Task: estimate the r2SCAN+rVV10 result for PdCrTe4 in C2/m.
Answer: energy of formation -0.34 eV/atom

Q: What does DFT-r2SCAN give for TaPd4Pt4 in I4/mmm?
A: The resistivity times mean free path along worst axis is 9.93 ×10⁻¹⁶ Ω m².

Task: estimate the DFT-r2SCAN result for K3LiZr3S8 in R-3m.
Answer: electron density of states mass 2.1 m_e, effective density of conduction states at 300 K 7.8e+19 per cm³, distance to the next conduction band 0.00 eV, hole mass 1.3 m_e, hole density of states mass 3.3 m_e and effective density of valence states at 300 K 1.5e+20 per cm³

Task: estimate the DFT-r2SCAN result for LiP in P212121.
Answer: electron density of states mass 1.2 m_e, effective density of conduction states at 300 K 3.1e+19 per cm³, distance to the next conduction band 0.08 eV, hole mass 0.58 m_e, hole density of states mass 0.91 m_e and effective density of valence states at 300 K 2.2e+19 per cm³

Q: What does r2SCAN+rVV10 give for Sr3BiP in Pnma?
A: The shear modulus is 18.1 GPa, the Young's modulus is 46.2 GPa, the Poisson ratio is 0.28, the density is 4.53 g/cm³, the hydrostatic bulk modulus is 34.5 GPa and the universal anisotropy index is 0.22.

Task: estimate the DFT-r2SCAN result for HoVO4 in I41/a.
Answer: elastic constant (C11) 272 GPa, elastic constant (C12) 134 GPa, elastic constant (C13) 108 GPa, elastic constant (C33) 236 GPa, elastic constant (C44) 63.8 GPa and elastic constant (C66) 78.8 GPa

Task: estimate the r2SCAN+U result for Na2Sc2VO6 in C2/m.
Answer: calculated band gap 1.42 eV

Task: estimate the DFT-r2SCAN result for NaBiWTeO8 in I-4.
Answer: volume 13.4 Å³/atom

Task: estimate the r2SCAN+rVV10 result for Sn3(P2O7)2 in P-1.
Answer: electron mass (along a) 0.74 m_e, electron mass (at 2° from the normal to the ac plane) 9.0 m_e and electron mass (normal to the ab plane) 29 m_e

Q: What does r2SCAN+rVV10 give for C20H40CuN6O6 in P-1?
A: The mean Bader charge (N) is -0.44 e, the mean Bader charge (H) is 0.06 e, the mean Bader charge (Cu) is 1.06 e, the mean Bader charge (C) is 0.13 e and the mean Bader charge (O) is -0.59 e.

Task: estimate the DFT-r2SCAN result for Ba2Au4Sn3Sb in P-4m2.
Answer: absorption of a small sphere in water (400 to 700 nm) 20 μm²/μm³ and absorption of a small sphere in water (700 to 1350 nm) 6.9 μm²/μm³

Q: What does r2SCAN+rVV10 give for C6H14F4HfN2O2 in C2/c?
A: The nearest neighbours (H–C) is 1.09 Å, the nearest neighbours (C–O) is 1.26 Å, the nearest neighbours (N–C) is 1.31 Å and the nearest neighbours (Hf–F) is 1.96 Å.